DFT results

According to r2SCAN meta-GGA, CaCu2Si2 [I4/mmm] has a density of 4.62 g/cm³, an energy above competing phases of -35 meV/atom, a cohesive energy of 4.27 eV/atom and a states at Fermi level of 0.29 per eV per atom.